shorted PbTiO3-based FeCAP (P4mm phase, (001) orientation) with Pt(001) electrodes, 17 cation planes thick, ending in PbO, fcc Pt strained to fit the film, abrupt single-domain model, with La in place of all the outermost cations at its top interface, polarized toward the top interface by r²SCAN+rVV10 (remark: not checked against measurements; carriers spilled into the film in r2SCAN+rVV10, so barriers and fields reflect a pinned band edge, not the interface) → out-of-plane polarisation at the film centre normalised to the bulk value 64 %
pseudomorphic gold on palladium (110) by RPBE (remark: the same calculation in r2SCAN+rVV10 missed its lab check on wetting; the program warned about an electronic state; the slab's magnetism may be an artefact) → wetting energy per atom for monolayer 1 (relative to unstrained bulk metal, negative if wetting is favorable) -0.46 eV, formation energy per atom of monolayer 2 relative to the unstrained bulk metal -0.06 eV, formation energy per atom of monolayer 3 relative to the unstrained bulk metal -0.03 eV, formation energy of the first monolayer per unit area, from the bulk metal and the bare substrate -0.66 J m-2, binding energy per atom of the first monolayer relative to free atoms (positive = bound) 2.92 eV, energy per atom for the first ML to go subsurface, under the outermost substrate layer 0.24 eV
single gas-phase pair of neutral Ga and Bi atoms, lowest-energy spin-unrestricted solution found by scalar-relativistic Hartree-Fock (remark: unlike r2SCAN's) → excess of α over β electrons at an interatomic distance of 0.4 Å 2, excess of α over β electrons at an interatomic distance of 0.45 Å 2, excess of α over β electrons at an interatomic distance of 0.5 Å 2, excess of α over β electrons at an interatomic distance of 0.8 Å 2, excess of α over β electrons at an interatomic distance of 2 Å 2
bare Si(100), with buckled dimers (p(2×2)), Cl atom (bonded to Si of the surface; one of 2 alike) of reacted HfCl4 (split into Cl2Hf (on Si) and 2 × Cl (on Si)), coverage 0.85 per nm² by HSE06 ΔSCF on r²SCAN+rVV10 geometries (remark: not checked against measurements; other products may be lower) → Cl 2p3/2 core-level shift with respect to Hf-bound Cl in gaseous HfCl4 -2.30 eV